DFT results

triclinic Ge4SeS3 [P-1, no. 2], Ag interstitial (Ag_i), atomically ordered alloy | DFT-HSE06 | Ag–Ge nearest-neighbour bond length for charge +1 2.48 Å | Ag–Ge nearest-neighbour bond length for charge -1 2.48 Å